Crystal & System & Functional & Remark & Solute-to-nearest-Ni distance for the C solute [Å] & Solute-to-nearest-Al distance for the C solute [Å] & QTAIM charge of the C solute [e] & Volume of the Voronoi polyhedron around the C solute [Å^3] \\
\hline
interstitial carbon at the coincidence interface of NiAl(110) and wurtzite AlN(000$\bar{1}$) with N termination & most energetically favourable site, 1 impurity atom per 0.93 nm², cell matching 8:11, misorientation 12.4°, strain on AlN 3.7%/-2.7% & r²SCAN & an idealized interface, with no sites tried inside the AlN & 1.83 & 2.09 & -1.19 & 10.2 \\